First-principles data

compound, space group, system, theory, electron affinity [eV]
MgRh2SnO6(0001), R3, "terminated by Sn over 3 O, from the bulk band edges", DFT (r2SCAN), 3.5